Calculated properties

| Formula | Space group | System | Theory | Remark | Result |
|---|---|---|---|---|---|
| ZrRuCo4 | F-43m | - | PBEsol+DMFT | - | maximum PM-phase persistent d-shell moment 0.616 Bohr magnetons; largest instantaneous d-shell magnetic moment 1.575 Bohr magnetons; quasiparticle mass enhancement 1.810 |
| TiAgAl2 | P4mm | (110) surface, 10.5 Å slab | LDA | doubtful: it includes the strain energy of another functional's geometry | specific surface energy 1.47 J/m2 |
| MoPd2 | I4/mmm | neutral vacant molybdenum site (Va_Mo), 27-atom supercell | PBEsol | - | N(E) within ~0.4 eV of EF 0.803 states/eV per atom |
| Sr2PtH4 | I4/mmm | neutral H vacancy (12-fold site), 35-atom cell, from the pure elements | HSE06 | doubtful: it includes the strain energy of another functional's geometry | E_f 0.37 eV |
| FrMnO6At | P312 | neutral francium self-interstitial (Fr_i), 27-atom supercell | PBE0 | not the ground state; doubtful | theoretical widest gap in the density of states around EF 1.202 eV |
| CuNb2O6 | P-1 | - | PBEsol | not the ground state | lowest Γ-point phonon frequency excluding acoustic modes (imaginary reported as negative) 122.8 cm-1 |
| GdSn3 | P4/mmm | - | PBEsol | - | N(E) within ~0.4 eV of EF 0.852 states/eV per atom; max. atomic spin moment ms 6.952 Bohr magnetons |
| Ga2AlAs3 | P31m | - | PBEsol | - | electron effective mass m* 0.06 m_0 |
| ordered PbS0.25Se0.25Te0.5 | C2/m | (010) surface, 11.0 Å slab | HSE06 | - | theoretical min. direct gap 0.820 eV |
| Zr5Si3 | Fmmm | aluminum incorporated on the silicon sublattice (Al_Si) (9-fold site), 1 out of 12 | HSE06 | - | ΔE_sub 1.48 eV |
| MnGaGe | P4/nmm | rhenium incorporated on the manganese sublattice (Re_Mn), 1 out of 8 | SCAN+rVV10 | - | N(E) within ~0.4 eV of EF 0.354 states/eV per atom; spin polarisation in the vicinity of the Fermi level 10.24 %; total spin magnetic moment of the cell 18.55 Bohr magnetons; max. atomic spin moment ms 3.122 Bohr magnetons |
| La3InO6 | Cmc2_1 | phosphorus incorporated on the oxygen sublattice (P_O) (site 4 of 4), 1 out of 24 | SevenNet-0 (machine-learned potential) | - | ΔE_sub 4.94 eV |
| Cu2ZnSnS4 | Pmn2_1 | gallium incorporated on the zinc sublattice (Ga_Zn), 1 out of 4 | HSE06 | - | theoretical highest occupied to lowest unoccupied eigenvalue gap 0.000 eV |
| HfNi3Zn2 | P-3m1 | copper incorporated on the zinc sublattice (Cu_Zn) (next to 3 Hf, 8 Ni and 3 Zn), 1 out of 12 | LDA | - | N(E) within ~0.4 eV of EF 0.606 states/eV per atom |
| ordered Hf0.5Zr2.5In2 | P4/mmm | (110) surface, 8.8 Å slab | r2SCAN | - | electron work function 3.93 eV |
| Fe4Co4PtNi | Amm2 | (010) surface, 5.4 Å film | BLYP | - | electron work function 4.03 eV |